Formula; Symmetry; Method; Calculated TASK lowest direct band gap minus fundamental band gap [eV]
cubic SrLaAlTiO6; F-43m; TASK; 0.00
MgAl2O4; Imma; TASK; 0.00